TPSS run on Pb3As4 (space group P-43m) (remark: doubtful: it includes the strain energy of another functional's geometry) finished: formation enthalpy = 0.25 eV atom⁻¹